According to rev-vdW-DF2//r2SCAN+rVV10, HfCl4 adsorbed on a full inhibitor layer of bis(dimethylamino)dimethylsilane (bound by SiMe2(NMe2)2 → SiC4H12N* + C2H6N*; 1.3 per nm²) on clean W(110) surface (surface cell area 1.48 nm²) (remark: not checked against measurements; it binds more strongly between the inhibitors) has an adsorption energy for molecular (undissociated) adsorption, negative if favourable of -0.36 eV. According to ωB97M-V//r2SCAN+rVV10, bis(ethylcyclopentadienyl)ruthenium adsorbed on a full inhibitor layer of butylphosphonic acid (bound by BuPO3H2 + OH* → PC4H10O3* + H2O; 3.4 per nm²) on OH-terminated amorphous SiO2 (4.1 OH nm⁻²) (surface cell area 1.45 nm²) (remark: not checked against measurements; one patch of a glass that a learned potential made; the slab has a lower form) has an adsorption energy for molecular (undissociated) adsorption, negative if favourable of -0.98 eV. At the optB88-vdW//r2SCAN+rVV10 level, tetrakis(dimethylamido)molybdenum adsorbed on a full inhibitor layer of aniline (bound by aniline → C6H6N* + ½ H2; 4.5 per nm²) on bare TiN(100) surface (surface cell area 1.78 nm²) (remark: not checked against measurements; its electronic state is in doubt) shows an adsorption energy for molecular (undissociated) adsorption, negative if favourable of -0.87 eV. At the ωB97M-V//r2SCAN+rVV10 level, bis(cyclopentadienyl)dimethylhafnium adsorbed on a full inhibitor layer of (dimethylamino)trimethylsilane (bound by SiMe3(NMe2) + H* → SiC3H9* + C2H7N; 2.5 per nm²), less one molecule per cell, on OH-terminated amorphous HfO2 (6.7 OH nm⁻²) (surface cell area 1.19 nm²) (remark: not checked against measurements; one patch of a glass that a learned potential made) shows an adsorption energy for molecular (undissociated) adsorption, negative if favourable of -1.25 eV.